Calculated properties

r2SCAN predicts that the (100) surface of LaOS in Cmce (ending in half a plane of S over La) has a surface energy of 0.67 J/m².
r²SCAN+U gives the (10-10) surface of La7Mo7O30 in R-3 (ending in 2 O (out of 5 O) over 2 O (out of 3 O), La (out of LaO), LaO, Mo, Mo (out of MoO), O, O (out of MoO), O (out of LaO), O, O (out of 3 O), 2 O, 3 O (out of 5 O) and LaMo) a moment within spheres of topmost atoms (Mo) of 0.01 μB.
r2SCAN gives LaZn4(110) surface in Cmcm (Zn termination above La) an outer atoms move out from slab middle (Zn) of -0.46 Å.
r2SCAN gives NdMnGeH(102) surface in P4/nmm (MnH termination above Ge) (remark: 4f moments left out) a moment within spheres of topmost atoms (Mn) of 3.98 μB.
r2SCAN predicts that CoPt7(100) surface in Fm-3m (4 Pt termination above CoPt3) has a work function of 5.57 eV.
r2SCAN predicts that a neutral vacancy on the In sublattice (V_In) in ZrIn3 in I4/mmm (In-rich growth conditions, 4c site at fractional coordinates (0, 0.5, 0)) has a formation energy of 0.78 eV.
CCSD(T) embedded in RPA+ gives diffusion of interstitial Zn in bixbyite Y2O3 (neutral charge state) (remark: In r2SCAN a form with the displaced host atom further from the guest, or the host further rearranged, lies up to 0.4 eV below the lowest compact form; this method missed its lab check) a migration barrier (in all three dimensions) of 0.29 eV.
DD-RSH-CAM gives a Sn dopant on an Al site (Sn_Al) in Al7BN8 in Cm (Wyckoff position 4b at (0.34, 0.24, 0.17)) a zero phonon line (hole capture at charge 0) of 4.42 eV, a relaxation energy (hole capture at charge 0) of 1.30 eV, a mean phonon energy (hole capture at charge 0) of 78 meV, a lower bound on the Huang Rhys factor (hole capture at charge 0) of 16.6, a classical barrier to nonradiative capture (hole capture at charge 0) of 1.88 eV and an emission peak if radiative (hole capture at charge 0) of 3.12 eV.
DD-RSH-CAM predicts that a vacancy on the O sublattice (V_O) in tetragonal double perovskite Ba2YTaO6 (on the 4e position, fractional coordinates 0, 0, 0.26) (remark: further charges may be stable) has a transition level above valence band (+2/+1) of 4.26 eV, a transition level below conduction band (+2/+1) of 2.06 eV, a transition level above valence band (+1/0) of 5.18 eV and a transition level below conduction band (+1/0) of 1.14 eV.
r2SCAN predicts that tetragonal Sr3Ru2O7(103) surface (half a plane of O termination above Sr) has a work function of 3.10 eV.
r2SCAN predicts that the (001) surface of TaGa2 in Cmcm (ending in TaGa2 over TaGa2) has a tensile surface stress averaged over directions of 1.7 N/m.
r²SCAN+rVV10 with HSE06 band edges gives a Te-on-Zn antisite defect (Te_Zn) in CdZnTe2 in R3m a unpaired electrons (charge +1) of 1, a unpaired electrons (charge 0) of 0.00, a unpaired electrons (charge -1) of 1 and a unpaired electrons (charge -2) of 0.00.
HSE06 predicts that Pb3O4(010) surface in Pbam (Pb (out of PbO) termination above O (out of PbO) and O, from the bulk band edges) has an ionization energy of 4.51 eV.
r²SCAN+rVV10 with HSE06 band edges gives a vacancy on the Rb sublattice (V_Rb) in Rb3Tl2I5 in C2/m (4i site at (0.2, 0, 0.8)) (remark: further charges may be stable) a transition level above valence band (0/-1) of 0.85 eV and a transition level below conduction band (0/-1) of 2.95 eV.
r2SCAN predicts that PbTiO3(011) surface in P21/m (Pb termination above O) has a tensile surface stress averaged over directions of 0.3 N/m.
r²SCAN with HSE06 band edges predicts that a W dopant on a Ta site (W_Ta) in Ta2Pd3Se8 in Pbam (defect formation energy minimized over growth conditions) has a formation energy with Fermi level at valence band top (charge +1) of -0.23 eV and a formation energy with Fermi level at valence band top (charge 0) of 0.76 eV.
r²SCAN with HSE06 band edges predicts that H at an interstitial site (H_i) in MgZn3S4 in P-43m has a transition level above valence band (+1/-1) of 2.26 eV and a transition level below conduction band (+1/-1) of 1.31 eV.
r2SCAN predicts that BaCaSn(001) surface in Pnma (Ba termination above Sn) has a theoretical gap at face of 0.51 eV.
r²SCAN+rVV10 with HSE06 band edges gives H at an interstitial site (H_i) in chalcopyrite MgSnAs2 (defect formation energy minimized over growth conditions) a formation energy with Fermi level in mid gap of 1.44 eV.
r²SCAN+rVV10 predicts that the (110) surface of C8H10Cl2MnN4O2 in C2/c (ending in Cl over half a plane of H and H) has an outer atoms move out from slab middle (Cl) of -0.10 Å.
r2SCAN predicts that α-quartz-type GaAsO4(10-11) surface in P3121 (half a plane of Ga termination above GaO, from the bulk band edges) has an electron affinity of 5.12 eV.
r²SCAN+rVV10 gives Cu in dilute solid solution in Co2TaTe2 in Pnma (remark: it replaces Co) a heat of solution at saturation of 0.39 eV and a change of volume of 2.2 Å³ per solute atom.
r2SCAN predicts that ZrNiGa(10-10) surface in P-62m (half a plane of ZrNiGa termination above Ga) has a mean surface energy of 2.20 J/m² and a mean tensile surface stress averaged over directions of 1.4 N/m.
r2SCAN predicts that a random alloy of Co0.75Ga0.25Pt3 in Pm-3m has a mean nearest neighbour distances (Co–Pt) of 2.74 Å and a mean nearest neighbour distances (Ga–Pt) of 2.75 Å.